orthorhombic Hg₂Pd (#65) | r2SCAN+rVV10 | cell volume per atom: 19 Å³ per atom